compound; symmetry; case; functional; remark; result
coesite (O₂Si); C2/c; -0.8% (010) biaxial strain; N12; -; direction-averaged hole mass mh (harmonic mean) 3.971 m₀
As₃Cd₂I; C2/c; -; DFT-r2SCAN; -; direction-averaged hole mass mh (harmonic mean) 0.544 m₀
LiNbRhAl; F-43m; -; MS0; doubtful: the gap is so narrow that the bands may be inverted; direction-averaged hole mass mh (harmonic mean) 0.253 m₀
silver cadmium aluminum telluride AgCdAlTe₃; Cm; -; DFT (LDA); doubtful; direction-averaged hole mass mh (harmonic mean) 0.634 m₀
ordered K₁.₅Rb₁.₅H₂Br; C2; -; DFT-HSE06; doubtful; direction-averaged hole mass mh (harmonic mean) 2.961 m₀
strontium cobalt aluminum oxide Sr₂CoAl₂O₆; C2/m; -; DFT-r2SCAN; doubtful; direction-averaged hole mass mh (harmonic mean) 8.795 m₀
Cd₃Pb₂SeTe₄; Cm; -; DFT-PBEsol; -; direction-averaged hole mass mh (harmonic mean) 0.751 m₀
indium tin chromium fluoride InSnCrF₆; P3; -; r2SCAN+rVV10; doubtful; "direction-averaged hole mass mh (harmonic mean) 3.459 m₀; arithmetic mean of the Voigt and Reuss shear moduli 13.49 GPa; Hill Young's modulus EH 34.21 GPa; c11 63.20 GPa; c12 38.17 GPa; c13 13.01 GPa"
GdOSi; R-3m; -; DFT-r2SCAN; -; "direction-averaged hole mass mh (harmonic mean) 0.827 m₀; highest spin magnetic moment among all atomic sites 6.748 Bohr magnetons"
strontium platinum oxide SrPtO₃; Cmcm; -; DFT-r2SCAN; doubtful; direction-averaged hole mass mh (harmonic mean) 1.929 m₀
LiZrRhSn intermetallic; F-43m; -; DFT-HSE06; doubtful; direction-averaged hole mass mh (harmonic mean) 0.624 m₀
Al₄CCl₆O; R3m; -; rev-vdW-DF2; doubtful; direction-averaged hole mass mh (harmonic mean) 1.527 m₀
C₆H₆N₂O₂Te; P-1; at a pressure of 2 GPa; rVV10; doubtful; direction-averaged hole mass mh (harmonic mean) 1.844 m₀
ordered Sn₀.₂₅Ge₀.₂₅Si₀.₅O₂; Pm; -; DFT-PBEsol; -; direction-averaged hole mass mh (harmonic mean) 1.371 m₀
KSrSiO3F; P-6m2; -; DFT-PBEsol; doubtful; direction-averaged hole mass mh (harmonic mean) 1.519 m₀
copper vanadium fluoride CuVF₆; R-3; -; PBEsol+U; doubtful; direction-averaged hole mass mh (harmonic mean) 1.897 m₀